Simulation summary

We ran PET-OMat-S (machine-learned potential) on L11 NiCu (at 1.5 gigapascals) and found that its lowest Γ-point phonon frequency excluding acoustic modes (imaginary reported as negative) is 138.8 cm^-1.
We ran r2SCAN on CsBa₂PI₂ (P-6m2) and found that its lowest Γ-point phonon frequency excluding acoustic modes (imaginary reported as negative) is 35.36 cm^-1.
We ran PBEsol on Ta2Cl (C2/m) and found that its lowest Γ-point phonon frequency excluding acoustic modes (imaginary reported as negative) is -105.5 cm^-1.
We ran revPBE on Li₂CdPb (Fm-3m) and found that its lowest Γ-point phonon frequency excluding acoustic modes (imaginary reported as negative) is 64.71 cm^-1.
We ran AM05 on AgNa₃O₂ (R-3m) and found that its lowest Γ-point phonon frequency excluding acoustic modes (imaginary reported as negative) is -48.03 cm^-1.
When NaYbS₂ (R-3m) (constrained to the NaYbSe₂ lattice) is calculated with PBEsol, the lowest Γ-point phonon frequency excluding acoustic modes (imaginary reported as negative) is 82.68 cm^-1, the direction-averaged optical dielectric constant is 5.047, the zero-frequency electronic refractive index (directional average) is 2.247 and the birefringence n_∥ − n_⊥ relative to the optic axis is -0.316.
When LaLuAl₂O₆ (Fm-3m) is calculated with PBEsol, the lowest Γ-point phonon frequency excluding acoustic modes (imaginary reported as negative) is -266.1 cm^-1.
When Ge₂InTaO₆ (P4/mmm) is calculated with PBE, the lowest Γ-point phonon frequency excluding acoustic modes (imaginary reported as negative) is -287.0 cm^-1.
We ran PET-MAD-S 1.6+D3(BJ) (machine-learned potential) on LaAgSeTe (R3m) (remark: doubtful: it relaxed to a cell whose proportions differ from the given one's by over 8%) and found that its lowest Γ-point phonon frequency excluding acoustic modes (imaginary reported as negative) is 48.20 cm^-1.
We ran rigid-ion Morse (force field) on MgScAlO4 (R3m) (at 2 GPa) and found that its lowest Γ-point phonon frequency excluding acoustic modes (imaginary reported as negative) is 149.2 cm^-1.
We ran MACE-MPA-0 (machine-learned potential) on Hf₂Zr₂C₃N (R3m) and found that its lowest Γ-point phonon frequency excluding acoustic modes (imaginary reported as negative) is 92.73 cm^-1.
When InBNSb (P3m1) (+2.4% biaxial strain in the (0001) plane) is calculated with vdW-DF-C09, the lowest Γ-point phonon frequency excluding acoustic modes (imaginary reported as negative) is 58.79 cm^-1.